First-principles data

According to DFT-r2SCAN, an O atom (bonded to 2 In and 1 Ga; to 2 In, 1 Ga and 1 Zn without the defect; 2.77 Å from the defect) at interstitial H (charge +1; as a hydroxyl; nearest metals Ga at 2.5 Å, In at 2.6 Å, In at 2.7 Å, In at 2.9 Å and Ga at 2.9 Å) in amorphous form of InGaZnO4 (remark: such values missed their lab check; a learned potential made the glass; includes a lasting rearrangement of the glass) has a quadrupole coupling C_Q of ¹⁷O of 4.42 MHz and a field-gradient asymmetry η of 0.22.